[r2SCAN meta-GGA] baddeleyite-type hafnium dioxide, Mg on the Hf site complexed with Ta on the Hf site, defect charge of -1: Bader atomic charge at a single Hf site (distance to defect centre: 5.1 Å) = 2.64 e